Calculated properties

Within LDA, a neutral tin vacancy (site 3 of 5) in Ca3LaSn12 (space group P4/mmm) (32-atom cell) (remark: doubtful) is found to have a density of states N(E) averaged over approximately EF ± 0.4 eV of 0.481 states/eV per atom.